First-principles data

| Compound | Case | Theory | Remark | Result |
|---|---|---|---|---|
| H-covered Ge(111) | reaction Si2H6(g) + H* → Si2H5* + H2(g) (exchange with a surface group; the molecule's Si atom gives one of its own H atoms to the leaving group, and takes the surface's) at a surface Ge atom, slab model with a 1.25 nm² lateral cell | transition-state theory on rev-vdW-DF2//r²SCAN+rVV10 | not checked against measurements | log10 of the reaction rate per free site in s⁻¹ from the gas at 1 Torr and 300 °C -11.9; log10 of the reaction rate per free site in s⁻¹ from the gas at 1 Torr and 400 °C -9.4; log10 of the reaction rate per free site in s⁻¹ from the gas at 1 Torr and 500 °C -7.6; log10(k/s⁻¹) from the adsorbed state at 300 °C -3.7; log10(k/s⁻¹) from the adsorbed state at 400 °C -1.1 |
| Si(110) with a monolayer of H (one on each outermost Si atom) | etch step (*Si)(*SiH)SiF2 + HF(g) → (*Si)SiF3 + *SiH2 (HF breaking the Si-Si chain bond; once the site has reacted with 1 HF), simulation box with 1.25 nm² in-plane area | transition-state theory on r²SCAN+rVV10 | this method missed its lab check on barriers | log10 of the reaction rate per free site in s⁻¹ from the gas phase at 1 Torr and 25 °C -11.5; log10 of the reaction rate per free site in s⁻¹ from the gas phase at 1 Torr and 250 °C -5.5; log10 of the reaction rate per free site in s⁻¹ from the gas phase at 1 Torr and 600 °C -2.2; log10(k/s⁻¹) for barrier crossing from the adsorbed state at 25 °C -6.5; log10(k/s⁻¹) for barrier crossing from the adsorbed state at 250 °C 1.1 |